Cd1 Ni1 Pt1 Ti1 [I-4m2] was studied in DFT (LDA), where its near-Fermi-level density of states (DOS, window half-width ≈ 0.4 eV) equals 0.781 states/eV per atom. Within DFT-r2SCAN, CrV2C [Cmcm] is found to have a near-Fermi-level density of states (DOS, window half-width ≈ 0.4 eV) of 0.636 states/eV per atom. A two-dimensional crystal of As1 Ga1 Si1 Te1 was studied in HSE06+D3, where its calculated bandgap equals 2.0 eV. Within DFT-PBEsol, Hf2 Mn4 Nb1 Ta1 [P4/mmm] (superlattice with a 1 + 1 repeat) (remark: doubtful: two programs disagree under PBEsol) is found to have a refractive index at 589 nm of 4.479, an optical constant k at λ = 589 nm of 3.934 and an optical constant k at λ = 193 nm of 2.972. Ca2 In1 Pd2 [Immm] was studied in SOGGA11 (remark: doubtful: it includes the strain energy of another functional's geometry), where its enthalpy of formation equals -0.7 eV per atom. Within DFT-r2SCAN, Pt2Rh2CuAl3 [Pmm2] (2 + 2 superlattice) is found to have an enthalpy of formation of -0.9 eV per atom. Within DFT-HSE06, Co1 Ir2 Ni1 Sc4 [R-3m] (superlattice with a 1 + 1 repeat) is found to have a volume per atom of 16 Å³/atom. Within TM, AgCu3Au3In [P-6m2] (3 + 3 superlattice) (remark: doubtful: the k-mesh, or the interpolation on it, may be too coarse) is found to have a near-Fermi-level density of states (DOS, window half-width ≈ 0.4 eV) of 0.278 states/eV per atom. Within WC, Fe1 Ru2 Sc3 [P4/mmm] is found to have a net magnetic moment μ of 0.2 μB/atom. Ca1 Mg1 P4 Pb2 [I-4] (superlattice with a 1 + 1 repeat) was studied in DFT-PBEsol, where its enthalpy of formation equals -0.1 eV per atom. Al1 Se1 [I4/mmm] was studied in PET-OMAD-S (machine-learned potential), where its volume per atom equals 20 Å³/atom. Cu3FeSe2S2 [Cmm2] (1 + 1 superlattice) was studied in DFT (LDA), where its net magnetic moment μ equals 0.4 μB/atom.